formula, symmetry, case, theory, density of states within about 0.4 eV of the Fermi level [states/eV per atom]
Y2Ir3Si5, C2/c, "Al substituting for Si (site 1 of 3), 1 in 20", PBEsol, 0.373